Simulation summary

* Nb2W2SSe7 (P3m1): HSE06 calculated band gap 0.0 eV
* PbHf3O4H6 (No. 225), P = 12 GPa: HSE06@PBE calculated band gap 2.6 eV